First-principles data

* HgNbO3 in #98, gap: HSE06: the Bethe-Salpeter equation (on r2SCAN's bands, from HSE06's gap) first bright exciton energy (based on the HSE06 gap) 3.63 eV
* Ge2S5Sr in #227, gap: HSE06: the Bethe-Salpeter equation (on r2SCAN's bands, from HSE06's gap) first bright exciton energy (based on the HSE06 gap) 3.17 eV
* TiSnO3 in P-31m, gap: HSE06: the Bethe-Salpeter equation (on r2SCAN's bands, from HSE06's gap) first bright exciton energy (based on the HSE06 gap) 2.66 eV
* LiNbO6W in #146, gap: HSE06: the Bethe-Salpeter equation (on r2SCAN's bands, from HSE06's gap) first bright exciton energy (based on the HSE06 gap) 3.89 eV